{"compound": "W3Ga2Si4 (tungsten gallium silicide)", "space_group": "I4/mmm", "method": "r2SCAN+rVV10", "magnetization M [Bohr magnetons per atom]": 0.00}
{"compound": "Ca2ZnN2 (calcium zinc nitride)", "space_group": "I4/mmm", "method": "r²SCAN", "magnetization M [Bohr magnetons per atom]": 0.00}
{"compound": "BaCa2B12O21", "space_group": "Pm", "method": "r²SCAN", "magnetization M [Bohr magnetons per atom]": 0.00}
{"compound": "BeCo2Al6O12 (beryllium cobalt aluminum oxide)", "space_group": "R-3m", "method": "r2SCAN+U", "magnetization M [Bohr magnetons per atom]": 0.00}
{"compound": "Hf3TiWC5 (hafnium titanium tungsten carbide)", "space_group": "Cm", "method": "r²SCAN", "magnetization M [Bohr magnetons per atom]": 0.00}
{"compound": "In14WN16 (indium tungsten nitride)", "space_group": "Pmn2_1", "method": "r²SCAN", "magnetization M [Bohr magnetons per atom]": 0.00}
{"compound": "Cu2GaAlTe4 (copper gallium aluminum telluride)", "space_group": "Pmn2_1", "method": "r²SCAN", "magnetization M [Bohr magnetons per atom]": 0.00}
{"compound": "Zn3Si5N8", "space_group": "P1", "method": "r²SCAN", "magnetization M [Bohr magnetons per atom]": 0.00}
{"compound": "Ba4Bi3ReO12 (barium bismuth rhenium oxide)", "space_group": "R3c", "method": "r²SCAN", "magnetization M [Bohr magnetons per atom]": 0.00}
{"compound": "Ag3Ge5P6", "space_group": "I-43m", "method": "r²SCAN", "magnetization M [Bohr magnetons per atom]": 0.00}
{"compound": "LaSe2 (lanthanum selenide)", "space_group": "P2_1/c", "method": "HSE", "magnetization M [Bohr magnetons per atom]": 0.00}
{"compound": "BaTm2O4 (barium thulium oxide)", "space_group": "Pnma", "method": "r²SCAN", "remark": "4f moments left out", "magnetization M [Bohr magnetons per atom]": 0.00}